Simulation summary

Compound; Case; Method; Remark; Result
ZrO2 glass; reaction Zr-O + H2S → Zr-SH + H-O of one molecule with one Zr-O bond, single 2.01 Å bond screened for a low-energy TS, first shell of attacked Zr: 6 O, of leaving O: 3 Zr at 99° and 151° to the bond, molecule at the site but not yet reacted; r2SCAN+rVV10; "a learned potential made the glass; other bonds change too"; "distance between the attacked Zr and the leaving O 2.06 Å; separation between the Zr under attack and the incoming molecule's S 3.37 Å; S(molecule)–H(transferred) distance 1.34 Å; r(leaving O···transferred H) 3.42 Å"
amorphous ZrSiO4; reaction Zr-O + NH3 → Zr-NH2 + H-O of one molecule with one Zr-O bond, at one 1.98 Å bond picked for a low transition state, with the attacked Zr bonded to 6 O, and the leaving O to 2 Zr at an angle of 103° to the bond, in the product; r2SCAN+rVV10; "a learned potential made the glass; other bonds change too; the attacked bond doesn't fully break"; "distance between the attacked Zr and the leaving O 2.16 Å; separation between the Zr under attack and the incoming molecule's N 2.04 Å; N(molecule)–H(transferred) distance 3.33 Å; r(leaving O···transferred H) 0.98 Å"